{"formula": "monoclinic indium gallium aluminum phosphide In2GaAl2P5(0 1 0) surface", "sg": "Cm", "case": "6.0 Å film", "xc": "PBEsol", "remark": "doubtful: it includes the strain energy of another functional's geometry", "E_surf [J m⁻²]": 0.89}
{"formula": "Ti", "case": "(0001) film, about 12 Å thick, with Ta for the outermost Ti", "xc": "PBEsol", "mean nearest-neighbor separation [Å]": 2.843, "geometric thickness (center to center of the outermost atoms) [Å]": 9.237, "shortest interatomic distance between a substituted site and the remainder of the film [Å]": 2.837}
{"formula": "rocksalt TiN", "case": "S_{N} center, 1 in 16", "xc": "LDA", "electronic DOS in a window of about ±0.4 eV centered on the Fermi energy [states/eV per atom]": 0.421}
{"formula": "Ti3CN2", "sg": "Immm", "case": "(001) surface, 18.2 Å film", "xc": "PBE", "electronic DOS in a window of about ±0.2 eV centered on the Fermi energy [states/eV per atom]": 0.380}